r2SCAN+rVV10 predicts that AcCsS2 (11-20) (R3m, #160) (8.8 Å thick film) has a surface energy of 0.69 J/m².